Q: What does PBEsol give for Zr2NbCN2 (space group Cm) (Cm order with 56% unlike pairs)?
A: The cell volume per atom is 12.5 Å^3/atom.

Q: What does PBE give for tetragonal LiBGeO4 (space group I-4) (under +4.5% shear between [110] and [001])?
A: The min. optical phonon freq. at Γ (imag. as negative) is 230.1 1/cm, the mean clamped-ion dielectric constant is 3.035 and the isotropically averaged refractive index n(λ → ∞) is 1.742.
As measured, unstrained LiBGeO4 (I-4) has a refractive index of 1.6914 (at 589 nm, greatest principal value).

Task: estimate the LDA result for a freestanding sheet of Ga3TeSeS (+0.75% in-plane biaxial strain).
Answer: ionization energy 5.85 eV

Q: What does HSEsol give for monoclinic VTaO5 (space group P2/m)?
A: The calculated VBM–CBM gap is 1.96 eV.

Q: What does PBEsol give for monoclinic ordered Sn0.3125Ge0.3125Si0.375 (space group Cm)?
A: The shortest Sn–neighbor distance in the first coordination shell is 2.554 angstrom and the longest Sn–neighbour distance in the first coordination sphere is 2.751 angstrom.

Task: estimate the SevenNet-0 (machine-learned potential) result for InAlPSb (space group R3m) (on the lattice of InAlAsSb) (remark: without LO-TO splitting).
Answer: ω_max(Γ) 387 1/cm

Task: estimate the PBEsol result for orthorhombic Sn2Si5Ge7 (space group Imm2) (Imm2 chemical order, 29% hetero-pairs).
Answer: cell volume per atom 23.1 Å^3/atom

Task: estimate the HSE06@PBE result for Al7Ga2P3As6 (space group Cm) (-4.5% uniaxial strain along [100], other dimensions held).
Answer: calculated lowest direct band-gap energy E_dir 2.358 eV

Task: estimate the r²SCAN result for orthorhombic MnRb2O3 (space group Cmce).
Answer: maximum local spin moment 2.830 μ_B

Q: What does HSE06@PBE give for tetragonal ordered Ge0.75Si0.25 (space group P-4m2) (-1% [001] uniaxial strain)?
A: The calculated VBM–CBM gap is 0.68 eV.

Task: estimate the PBE result for rutile titanium dioxide (space group P4_2/mnm) (remark: doubtful).
Answer: min. optical phonon freq. at Γ (imag. as negative) -91.34 1/cm

Task: estimate the PBEsol result for a freestanding sheet of WSSe (+1.2% in-plane biaxial strain) (remark: without LO-TO splitting).
Answer: ω_max(Γ) 414 1/cm

Q: What does PET-OMat-S (machine-learned potential) give for orthorhombic SnIn3Cu2Au2 (space group Pmm2) (biaxial ε_∥ = -1%, (010) plane)?
A: The cell volume per atom is 20.2 Å^3/atom.

Task: estimate the rev-vdW-DF2 result for Hg3SSeTe (space group P3m1) (remark: doubtful: it includes the strain energy of another functional's geometry).
Answer: heat of formation -0.10 eV atom⁻¹

Q: What does MACE-MPA-0 (machine-learned potential) give for Sr2Cu3O4Cl2 (space group I4/mmm)?
A: The heat of formation is -1.65 eV atom⁻¹.

Q: What does MACE-MPA-0 (machine-learned potential) give for hexagonal CuRh (space group P-6m2)?
A: The heat of formation is 0.07 eV atom⁻¹.